First-principles data

At the DFT-PBEsol level, SnNiPd (P-62m) shows an average volume per atom of 15.2 Å³ per atom.

According to DFT-r2SCAN, PtSnS2Te2 (Imm2) (+2% [010] uniaxial strain) has an average volume per atom of 26.9 Å³ per atom.

At the rigid-ion Morse (force field) level, Sn2ZnO5 (C2/c) shows an average volume per atom of 13.8 Å³ per atom.

At the DFT-PBEsol level, CsAgAu2Se2 (C2/c) shows an average volume per atom of 30.5 Å³ per atom.

At the DFT-PBEsol level, Co5NbTi4 (P4/mmm) ((100)-plane biaxial strain: -0.8%) shows an average volume per atom of 12.7 Å³ per atom.

According to DFT-HSE06, GaCuAu4 (Cmmm) (remark: doubtful: it relaxed to a cell whose proportions differ from the given one's by over 8%) has an average volume per atom of 16.2 Å³ per atom.

According to EAM (force field), TiCu2 (Cmcm) (+1.5% uniaxial strain along [001]) (remark: doubtful: it relaxed to a cell whose proportions differ from the given one's by over 8%) has an average volume per atom of 13.9 Å³ per atom.

According to DFT-r2SCAN, Al2InScO6 (Cm) has an average volume per atom of 10.6 Å³ per atom.